First-principles data

## 2H-AlN, substitutional S on the N site adjacent to substitutional Ti on the Al site (S<sub>N</sub>–Ti<sub>Al</sub>), charge 0, spin 1, about C3v symmetry, nucleus: Al with 4 N at 1.89 to 1.93 Å, 4.35 Å from the atom with the most spin
r2SCAN on HSE06 geometries results
²⁷Al quadrupolar coupling constant: 3.54 MHz
net spin within the atom's Voronoi cell: 0.006 electrons